Calculations on a neutral H_i center in CaNbSi2O7 in C2, No. 5 (33-atom supercell) with DFT (PBEsol) yield a D(E) averaged from about 0.4 eV below to about 0.4 eV above EF of 0.509 states/eV per atom. Calculations on the (010) surface of In2Al3P3As2 in Cm (4.0 Å film) with hybrid DFT (HSE06) yield a valence band maximum below the vacuum level of 6.06 eV.